r2SCAN shifted to the HSE06 gap run on Hf₃NaCs₄H₂F₁₉ in P2₁/m finished: direct absorption edge (α = 1 μm⁻¹) = 9.37 eV, computed blueshift of the absorption onset from the bandgap = 0.20 eV, direct absorption edge (α = 10 μm⁻¹) = 9.61 eV, direct-transition absorption coefficient α(589 nm) = 0.00 per μm, ideal solar cell efficiency for a 0.5 μm thick absorber with direct absorption only = 0.0 %
r2SCAN shifted to the HSE06 gap run on NbLaBa₂O₆ in C2/m finished: direct absorption edge (α = 1 μm⁻¹) = 4.87 eV, computed blueshift of the absorption onset from the bandgap = 0.29 eV, direct absorption edge (α = 10 μm⁻¹) = 5.41 eV, direct-transition absorption coefficient α(589 nm) = 0.00 per μm, ideal solar cell efficiency for a 0.5 μm thick absorber with direct absorption only = 0.0 %
r2SCAN shifted to the HSE06 gap run on K2Mg3H8 in C2/m finished: direct absorption edge (α = 1 μm⁻¹) = 5.11 eV, computed blueshift of the absorption onset from the bandgap = 0.69 eV, direct absorption edge (α = 10 μm⁻¹) = 5.51 eV, direct-transition absorption coefficient α(589 nm) = 0.00 per μm, ideal solar cell efficiency for a 0.5 μm thick absorber with direct absorption only = 0.0 %
r2SCAN+U shifted to the HSE06 gap run on CaFe₃C₄O₁₂ in R3 finished: direct absorption edge (α = 1 μm⁻¹) = 3.85 eV, computed blueshift of the absorption onset from the bandgap = 0.05 eV, direct absorption edge (α = 10 μm⁻¹) = 6.17 eV, direct-transition absorption coefficient α(589 nm) = 0.00 per μm, ideal solar cell efficiency for a 0.5 μm thick absorber with direct absorption only = 0.2 %